Simulation summary

BaV8O21 (space group P-1), Rh_V
functional: r2SCAN, against HSE06's band edges
donor ionization energy ΔED from the conduction band edge: 1.59 eV
acceptor ionisation energy (EA − EV): 1.97 eV
deepest defect transition level, from the nearer of the VBM and CBM: 0.83 eV
defect emission peak energy: 1.12 eV
classical carrier capture barrier ΔEb: 0.67 eV